Formula	Symmetry	Case	Theory	Remark	Result
K2RbLaI6	R3	-	PBEsol	doubtful	m<sub>e</sub>* 3.15 m0
tetragonal Mg<sub>3</sub>BN<sub>3</sub>	No. 123	at 15 GPa	PBEsol	-	C<sub>11</sub> 369.1 GPa; C<sub>12</sub> 76.23 GPa; C<sub>13</sub> 85.45 GPa; C<sub>33</sub> 343.1 GPa; C<sub>44</sub> -4.98 GPa